First-principles data

compound & space group & system & functional & volume [Å³ per atom] \\
\hline
In2AlP2As & Cm & +1% uniaxial strain along [010] & PET-MAD-S 1.6+D3(BJ) (machine-learned potential) & 24.4 \\
FeCoB2 & Pmn21 & +2% biaxial strain in the (001) plane & DFT-PBEsol & 7.9 \\